Crystal & Space group & Case & Theory & Remark & Result \\
\hline
rhombohedral scandium telluride (Sc2Te3) & R-3c & - & HISS & - & harmonic average of the effective mass of holes over crystal directions 0.197 m_0 \\
rhombohedral GeRhTe3 & R-3 & two-dimensional structure, 1-layer & r²SCAN+D3(BJ) & - & ionization energy 5.06 eV \\
orthorhombic intermetallic AgCu5 & Cmmm & - & r²SCAN+rVV10 & - & average DOS within approximately ±0.4 eV of the Fermi level 0.282 states/eV per atom \\
2H-NbSe2 & P6_3/mmc & palladium-on-niobium substitution, 1 out of 8 & MN15-L & doubtful: the cells may differ in a second way, such as a distortion that only some of them made, so their differences needn't come from the stated change & average DOS within approximately ±0.4 eV of the Fermi level 0.466 states/eV per atom \\